## ζ-niobia, Mo-for-Nb substitution (MoNb)
r2SCAN results
Bader charge on Mo for defect charge state q = +1: 2.89 e
Bader charge on Mo for defect charge state q = 0: 2.68 e
Bader charge on Mo for defect charge state q = -1: 2.50 e
Bader charge on Mo for defect charge state q = -2: 2.25 e

## gamma-indium(II) selenide, Mo interstitial (Mo_i)
r2SCAN+rVV10 results
remark: this charge state isn't settled
Bader charge on Mo for defect charge state q = +3: 1.28 e
Bader charge on Mo for defect charge state q = +2: 1.14 e
Bader charge on Mo for defect charge state q = +1: 0.99 e
Bader charge on Mo for defect charge state q = -1: -0.05 e

## α-Al2O3 (R-3c), interstitial Mo
r2SCAN results
remark: the guest may have taken a host atom's site; may be far off, from a poor partition
Bader charge on Mo for defect charge state q = +5: 2.65 e
Bader charge on Mo for defect charge state q = +4: 2.32 e
Bader charge on Mo for defect charge state q = +3: 1.90 e

## ordered Sc0.125Al0.875N (No. 8), Mo-for-Sc substitution (MoSc), alloy with an ordered atomic arrangement
r2SCAN results
Bader charge on Mo for defect charge state q = +3: 2.33 e
Bader charge on Mo for defect charge state q = +2: 2.10 e
Bader charge on Mo for defect charge state q = +1: 1.83 e
Bader charge on Mo for defect charge state q = -1: 1.03 e
Bader charge on Mo for defect charge state q = -2: 0.68 e

## diamond (carbon), substitutional Mo dopant (MoC)
r2SCAN results
Bader charge on Mo for defect charge state q = +2: 1.66 e
Bader charge on Mo for defect charge state q = +1: 1.52 e
Bader charge on Mo for defect charge state q = 0: 1.31 e
Bader charge on Mo for defect charge state q = -1: 1.05 e

## ordered Ga0.125Al0.875N (No. 8), Mo-for-Ga substitution (MoGa), alloy with an ordered atomic arrangement
r2SCAN results
remark: this charge state isn't settled
Bader charge on Mo for defect charge state q = 0: 1.53 e

## 4H-carborundum (No. 186), Mo-for-C substitution (MoC), site 2b, first coordination shell 4 × Si, average site–Si distance 1.88 Å
r2SCAN results
Bader charge on Mo for defect charge state q = +3: 0.29 e
Bader charge on Mo for defect charge state q = +2: 0.03 e
Bader charge on Mo for defect charge state q = +1: -0.18 e
Bader charge on Mo for defect charge state q = 0: -0.54 e
Bader charge on Mo for defect charge state q = -1: -0.35 e

## rutile TiO2 (P42/mnm), interstitial Mo
r2SCAN results
remark: this charge state isn't settled
Bader charge on Mo for defect charge state q = +6: 2.84 e
Bader charge on Mo for defect charge state q = +2: 1.83 e
Bader charge on Mo for defect charge state q = +1: 1.64 e
Bader charge on Mo for defect charge state q = 0: 1.47 e

## c-boron nitride, Mo-for-B substitution (MoB)
r2SCAN results
Bader charge on Mo for defect charge state q = +2: 2.12 e
Bader charge on Mo for defect charge state q = +1: 1.83 e
Bader charge on Mo for defect charge state q = 0: 1.48 e
Bader charge on Mo for defect charge state q = -1: 1.14 e

## α-aluminum trifluoride, Mo interstitial (Mo_i)
r2SCAN results
Bader charge on Mo for defect charge state q = +4: 2.59 e
Bader charge on Mo for defect charge state q = +3: 2.14 e
Bader charge on Mo for defect charge state q = +2: 1.48 e
Bader charge on Mo for defect charge state q = +1: 0.87 e
Bader charge on Mo for defect charge state q = 0: 0.29 e
Bader charge on Mo for defect charge state q = -1: -0.34 e

## zinc blende gallium(III) phosphide, Mo interstitial (Mo_i)
r2SCAN results
Bader charge on Mo for defect charge state q = +2: 0.79 e
Bader charge on Mo for defect charge state q = +1: 0.62 e
Bader charge on Mo for defect charge state q = 0: 0.46 e

## Mo(110) with an adatom, added Mo atom (originally bonded to 4 Mo) carrying 1 HCOO, 1.75 nm² surface cell
r2SCAN+rVV10 results
Bader charge on Mo: 0.43 e
net Bader charge of all ligands: -1.25 e
Mo atom outward displacement: 0.05 Å
smallest bond length linking the molybdenum atom to the surface: 2.37 Å
number of bonds anchoring the molybdenum atom to the surface that remain: 4

## B3 aluminium antimonide, Mo interstitial (Mo_i)
r2SCAN+rVV10 results
Bader charge on Mo for defect charge state q = +2: 0.09 e
Bader charge on Mo for defect charge state q = +1: -0.19 e
Bader charge on Mo for defect charge state q = 0: -0.48 e

## indium(III) antimonide-I, Mo interstitial (Mo_i)
r2SCAN+rVV10 results
Bader charge on Mo for defect charge state q = +2: 0.48 e
Bader charge on Mo for defect charge state q = +1: 0.41 e

## cubic boron monoarsenide, Mo interstitial (Mo_i)
r2SCAN results
Bader charge on Mo for defect charge state q = +2: 0.69 e
Bader charge on Mo for defect charge state q = +1: 0.62 e
Bader charge on Mo for defect charge state q = 0: 0.52 e

## ordered PbZr0.5Ti0.5O3 (No. 160), Mo interstitial (Mo_i)
r2SCAN results
remark: this charge state isn't settled
Bader charge on Mo for defect charge state q = +6: 2.55 e
Bader charge on Mo for defect charge state q = +5: 2.28 e
Bader charge on Mo for defect charge state q = +4: 1.94 e
Bader charge on Mo for defect charge state q = +3: 1.62 e
Bader charge on Mo for defect charge state q = +2: 1.41 e
Bader charge on Mo for defect charge state q = +1: 1.16 e

## InAl7N8 (Cm), Mo on Al's site, an ordered alloy, on the 4b site with 4 N neighbours at a mean 1.90 Å
r2SCAN results
remark: this charge state isn't settled
Bader charge on Mo for defect charge state q = 0: 1.49 e

## B-tantalum(V) oxide (No. 15), Mo-for-Ta substitution (MoTa)
r2SCAN results
Bader charge on Mo for defect charge state q = +1: 2.90 e
Bader charge on Mo for defect charge state q = 0: 2.66 e
Bader charge on Mo for defect charge state q = -1: 2.41 e
Bader charge on Mo for defect charge state q = -2: 2.13 e
Bader charge on Mo for defect charge state q = -3: 2.01 e

## rutile SnO2 (P42/mnm), interstitial Mo
r2SCAN results
Bader charge on Mo for defect charge state q = +3: 1.81 e
Bader charge on Mo for defect charge state q = +2: 1.74 e

## wurtzite ZnO (P63mc), interstitial Mo
r2SCAN results
remark: this charge state isn't settled
Bader charge on Mo for defect charge state q = +3: 1.78 e
Bader charge on Mo for defect charge state q = +2: 1.52 e

## trigonal yttrium oxide fluoride, Mo-for-Y substitution (MoY)
r2SCAN results
Bader charge on Mo for defect charge state q = +3: 2.88 e
Bader charge on Mo for defect charge state q = +2: 2.59 e
Bader charge on Mo for defect charge state q = +1: 2.25 e
Bader charge on Mo for defect charge state q = 0: 1.92 e
Bader charge on Mo for defect charge state q = -1: 1.39 e
Bader charge on Mo for defect charge state q = -2: 0.93 e

## ZB gallium(III) arsenide, Mo-for-Ga substitution (MoGa)
r2SCAN results
remark: this charge state isn't settled
Bader charge on Mo for defect charge state q = 0: 0.86 e

## m-hafnium dioxide, Mo interstitial (Mo_i)
r2SCAN results
remark: this charge state isn't settled
Bader charge on Mo for defect charge state q = +4: 2.14 e